DFT results

Task: estimate the r2SCAN+rVV10 result for Cr$_{2}$MgF$_{12}$ in No. 2.
Answer: energy barrier for interlayer sliding 6.32 meV/Å^2 and barrier height for layer gliding (at the higher-barrier gap where there are two) 6.32 meV/Å^2

Task: estimate the r2SCAN+rVV10 result for Ti$_{3}$MnSe$_{8}$ in No. 166.
Answer: energy barrier for interlayer sliding 2.52 meV/Å^2 and barrier height for layer gliding (at the higher-barrier gap where there are two) 2.52 meV/Å^2

Q: What does vdW-DF3-opt2 give for Ti$_{3}$Te$_{2}$ in No. 139?
A: The energy barrier for interlayer sliding is 7.05 meV/Å^2 and the barrier height for layer gliding (at the higher-barrier gap where there are two) is 7.05 meV/Å^2.

Q: What does r2SCAN+D4 give for Ge$_{3}$Te$_{4}$ in No. 166?
A: The energy barrier for interlayer sliding is 1.42 meV/Å^2 and the barrier height for layer gliding (at the higher-barrier gap where there are two) is 1.42 meV/Å^2.

Task: estimate the r2SCAN+rVV10 result for GdSbI$_{6}$ in No. 5.
Answer: energy barrier for interlayer sliding 1.26 meV/Å^2 and barrier height for layer gliding (at the higher-barrier gap where there are two) 1.26 meV/Å^2

Task: estimate the optB86b-vdW result for Ca4MgN in Cmcm.
Answer: energy barrier for interlayer sliding 7.97 meV/Å^2 and barrier height for layer gliding (at the higher-barrier gap where there are two) 7.97 meV/Å^2

Task: estimate the r2SCAN+rVV10 result for GeNbTe6 in C2/m.
Answer: energy barrier for interlayer sliding 5.80 meV/Å^2 and barrier height for layer gliding (at the higher-barrier gap where there are two) 5.80 meV/Å^2

Q: What does r2SCAN+rVV10 give for TaBSe in No. 166?
A: The energy barrier for interlayer sliding is 2.62 meV/Å^2 and the barrier height for layer gliding (at the higher-barrier gap where there are two) is 2.62 meV/Å^2.